Simulation summary

Calculations on the association complex formed by RuHF4 and BH3 in the gas phase before they exchange ligands to yield RuH2F3 and BH2F (quartet PES) with r²SCAN-D4//ωB97X-D3(BJ) (remark: not checked against measurements) yield a H_rel (298 K, separated reactants as zero) of -12.0 kJ/mol.
Calculations on the reaction O-InEt2* + H2O → O-InEt(OH)* + C2H6 (co-reactant's ligand exchange; following O-H* + InEt3 → O-InEt2* + C2H6; the grafted In is bonded to one O and two OH of the surface) on β-Ga2O3(010), hydroxylated, terminal OH 5.8 nm⁻², bridging OH 5.8 nm⁻² (in-plane supercell area 1.37 nm²) with RPBE//r²SCAN+rVV10 (remark: r2SCAN+rVV10 missed its lab check on barriers; a higher saddle may lie on the way; a lower path may exist; the saddle covers only a later part of the step) yield an activation energy with respect to the adsorbed reactant of 0.92 eV and an apparent barrier referenced to separated reactants of 0.71 eV.
With r2SCAN meta-GGA, we obtain for a Ga atom (bonded to 5 O; 3.28 Å from the defect) at interstitial H (charge -1; as H on metal; nearest metals Ga at 1.5 Å, Ga at 2.3 Å, Ga at 2.9 Å, Ga at 3.3 Å and In at 3.4 Å) in amorphous In-Ga oxide (In:Ga = 1:5) (remark: not checked against measurements; a learned potential made the glass; usually not the lowest form at this charge; without the cell's charged background, about 0.2 eV higher per unit of positive charge; with the core hole its sign may differ) a Ga 1s binding energy shift in the initial-state approximation, relative to the Ga mean in the pristine film of -0.12 eV and an initial-state Ga 1s core-level shift (CLS) from the same atom's binding energy in the pristine structure of 0.06 eV.
With rev-vdW-DF2//r²SCAN+rVV10, we obtain for the etch step *PdF + *F → PdF2(g) (the Pd is an adatom, and takes F from the terrace) on Pd(111) with 3.8 F per nm² on its terrace (1.05 nm² cell) (remark: not checked against measurements; its electronic state is in doubt; the open-shell product is less sure) a reaction energy including product desorption of 2.08 eV, a ΔE_des of the gaseous product of 2.94 eV and an E_des of the product from its lowest-energy adsorbed state found of 2.99 eV.
With HISS, we obtain for F at an S vacancy near the interface of hexagonal BN with monolayer MoS2 (at a depth of 1.5 Å in single-layer MoS2 from interface 1) (remark: one site in one model; includes a wider rearrangement of the stack; a broken-symmetry spin state; not checked against measurements) an Eb(F) at constant q = -1 (vs. free F atom, Eb > 0 means bound) of 3.48 eV and a ΔEb (positive if bound) vs. a free F atom, EF = Ec of monolayer MoS2 of 3.55 eV.
With r²SCAN-D4//ωB97X-D3(BJ), we obtain for the gas-phase dissociative electron attachment e⁻ + GaMe2(iPr-amd) → GaMe2⁻ + iPr-amd (iPr-amd: N,N'-diisopropylacetamidinato) (remark: not checked against measurements) a thermochemical threshold at 0 K of 3.20 eV.
With ωB97X-D3(BJ), we obtain for the gas-phase ligand exchange InH2F + BH3 → InH3 + BH2F a length of the reacting In–F bond in the first reactant of 1.96 Å, a MBO(In–F) for the reacting bond in the first reactant of 0.80, a Hirshfeld partial charge on the In atom of the first reactant of 0.63 e, a separation between the B and H atoms of the second reactant's reacting bond of 1.20 Å, a second-reactant Mayer bond order for the B–H bond that undergoes reaction of 0.98 and a Hirshfeld charge at the B center of the second reactant of 0.18 e.
Calculations on Bi dopant at the fcc-Cu Σ19[1-10](331) STGB (solute concentration at the boundary of 1 atom/1.11 nm²) with RPBE (remark: the same calculation in r2SCAN missed its lab check) yield an E_seg,min (from a bulk Cu substitutional site, negative if bound) of -0.79 eV.
Calculations on a parallel bilayer of CdI2 with its upper layer shifted 5/12 of the cell's long diagonal from AbC CaB stacking (AbC AbC at 1/3, with sites lettered bottom first and anions capitalized) with r²SCAN+rVV10 (remark: not checked against measurements) yield a stacking energy relative to AbC AbC of 8.93 meV per unit cell and a vertical distance between the nearest atomic planes of adjacent layers of 3.573 Å.
Calculations on the reaction Te-O + H2O → Te-OH + H-O of one molecule with one Te-O bond in amorphous TeO2 network (breaking one 2.13 Å bond, chosen for its low saddle-point energy, between an attacked Te with 4 O ligands and a leaving O linking 2 Te at an angle of 112°) with rev-vdW-DF2 on r²SCAN+rVV10 geometries (remark: barely checked against measurements; a learned potential made the glass; probably about 0.2 eV too low, to judge by coupled cluster on molecules; a higher saddle may lie on the way) yield a TS energy (relative to the isolated molecule and bare glass) of 0.03 eV.
Calculations on the ligand transfer F* + GeCl4 → Cl* + GeFCl3, which hands Cl to a top Ga atom (originally bonded to 5 F) on GaF3(01-12) at its fivefold site (2.01 nm² cell) with transition-state theory on ωB97M-V//r²SCAN+rVV10 (remark: r2SCAN+rVV10 missed its lab check on barriers; the products lie above the transition state) yield a log10 of the reaction rate per free site (s⁻¹) from the gas at 1 Torr and 350 °C of 3.9, a log10 k (k in s⁻¹) at 150 °C, starting from the adsorbed state of 9.3, a log10 k (k in s⁻¹) at 250 °C, starting from the adsorbed state of 9.7 and a log10 k (k in s⁻¹) at 350 °C, starting from the adsorbed state of 10.0.
Calculations on a Ga atom (bonded to 5 O at 1.91 to 2.13 Å) in amorphous oxide of In and Ga in the atomic ratio 1:2 (no defects, quench #7) with r²SCAN with semicore states (remark: such values missed their lab check; a learned potential made the glass; the sign means little, as η is near 1) yield a gallium-71 quadrupolar coupling C_Q of 17.4 MHz.
With HSE06 on r²SCAN geometries, we obtain for an H atom (of a hydroxyl; nearest O at 0.967 and 2.50 Å; its O has Zn at 2.06 Å (which has 4 O), Zn at 2.07 Å (4 O), In at 2.27 Å (5 O)) at an O vacancy holding two H (charge +2; as one H on metal and a hydroxyl; the missing O was bonded to 3 In and 1 Zn; nearest metals In at 2.1 Å, In at 2.1 Å, Zn at 2.5 Å, In at 2.6 Å and Zn at 3.2 Å) in amorphous mixed oxide of indium, gallium and zinc in the atomic proportions 2:1:3 (remark: such values missed their lab check, which had only other elements; a learned potential made the glass) a quadrupolar coupling C_Q(²H) of 0.302 MHz and a quadrupolar asymmetry of 0.01.
With r²SCAN+rVV10//rev-vdW-DF2, we obtain for the reaction Me-amd* → CH3NC(CH3)NCH2* + H* on Ni/Si-terminated NiSi(010) (axes b < a < c) (Me-amd: N,N'-dimethylacetamidinate) (remark: the same calculation in rev-vdW-DF2 missed its lab check; the barrier may be too low, as DFT didn't follow the whole path) an intrinsic activation energy of the surface step, from the adsorbed reactant of 1.19 eV.
With PBEsol on HSE06 geometries, we obtain for an O vacancy with added 2 H (charge 0; 0.6 Å into the amorphous HfO2 from the interface; nearest its centre are H at 0.8 Å, H at 1.1 Å and Hf at 1.9 Å) in a stack of non-crystalline HfO2 layer over a non-crystalline SiO2 underlayer (remark: atoms' shifts narrowly missed their lab check; one small model of the interface; includes a wider rearrangement of the stack) an initial-state O 1s core-level shift (CLS) in binding energy due to the defect for a single atom at 3.0 Å from its centre (lower in value of 2 inequivalent sites there) of -0.05 eV, a defect-induced O 1s XPS binding energy shift in the initial-state approximation for the one atom of the higher-valued of 2 types located 3.0 Å from the center of the defect of 0.10 eV, an initial-state contribution to the defect-induced O 1s binding-energy shift ΔEB of an individual atom 3.1 Å from the defect center (algebraically 3rd highest of 3 distinct shifts at that distance) of -0.30 eV, an O 1s initial-state CLS induced by the defect, mean over 2 atoms at a distance of 3.1 Å from the defect centre, 2nd highest in value among 3 atom classes at that distance of -0.04 eV, a defect-induced O 1s XPS binding energy shift in the initial-state approximation for the one atom of the highest-valued of 3 types located 3.1 Å from the center of the defect of 0.30 eV and an initial-state O 1s binding energy shift due to the defect, for a single atom 3.3 Å from the defect centre of 0.32 eV.
With r²SCAN on r²SCAN+rVV10 geometries, we obtain for a C atom (bonded to 2 H, C and Al; C-C 1.54 Å, C-Al 2.00 Å) of intact adsorbed AlEt3 on bare monoclinic ZrO2(-111) (coverage 0.75 per nm²) a Q_Bader of C (ground state) of -0.55 e, a Bader charge of C with the core hole (hole charge included) of -1.23 e and a screening electrons gained by the adsorbate with the core hole (Bader count, which overstates charge transfer) of 0.12.